First-principles data

r²SCAN gives Ba2LaCu2VO8 [P4/mmm] a magnetic moment of 0.00 μB per atom.